DFT results

Calculations on the yttrium-gallium pair (Y_Zr–Ga_Zr) in baddeleyite (ZrO2) (charge state -2) with r2SCAN (remark: such values missed their lab check, which had only other elements) yield a ΔEB(Zr 3d) w.r.t. perfect bulk (initial-state approx., 1 atom, 2.8 Å from defect center) of -0.64 eV and a ΔEB(Zr 3d) w.r.t. perfect bulk (initial-state approx., 1 atom, 3.1 Å from defect center) of -0.42 eV.